At the r2SCAN+rVV10 level, Ca1 I5 Li1 Rb2 (space group Cmc2₁) shows a volume of 39.9 Å3/atom.
According to DFT (r2SCAN), Ni9 Sn1 Ta2 (space group P4/mmm) has a calculated band gap Eg of 0.00 eV.
At the DFT (r2SCAN) level, As3 C3 Ta4 V2 (space group C2/c) shows a volume of 13.5 Å3/atom.
At the r2SCAN+rVV10 level, KCd4AsP2 (space group R-3m) shows a volume of 24.7 Å3/atom.
At the DFT (r2SCAN) level, Zr3Ir2CuZnAl2 (space group Amm2) shows a ΔEf of -0.77 eV/atom.
According to DFT (r2SCAN), Ga3 Mg5 (space group I4/mcm) has a mean Mg Bader volume of 8.2 Å^3 and a mean Ga Bader volume of 39.8 Å^3.
At the hybrid DFT (HSE06) level, HfSe (space group I41md) shows a calculated band gap Eg of 0.16 eV.
At the DFT (r2SCAN) level, Cu1 In1 (space group P6/mmm) shows a spectral extent of optical hyperbolicity of 0.00 eV and an absorptive part ε2 of the interband dielectric function averaged from 800 to 2500 nm of 40.